PBEsol gives a freestanding sheet of CrAsS$_{4}$ (remark: not the ground state) a theoretical energy band gap of 0.00 eV.